Simulation summary

MgGaAs (100) surface in C2, slab thickness = 3.7 Å by HSE06 -> computed Eg 0.2 eV
Y3IrPd2Al3 in P31m, neutral Al on the Y site, 27-atom supercell by rev-vdW-DF2 -> DOS within ~0.4 eV of EF 0.649 states/eV per atom